First-principles data

PBE+D3(BJ) run on MoWSSe3 (Pmn2_1, No. 31), two-dimensional (2D) nanosheet, 1 layer finished: mean NN distance = 2.470 Å, vertical distance between the top and bottom atoms = 3.408 Å, a-axis length = 3.251 Å, lattice parameter b = 5.629 Å
r2SCAN meta-GGA run on Sc5AlN6 (C2/m), Se substituting for N (next to 6 Sc), 1 in 12 finished: calculated maximum bandgap in the neighbourhood of the Fermi energy = 0.573 eV, calculated E_LUMO − E_HOMO = 0.000 eV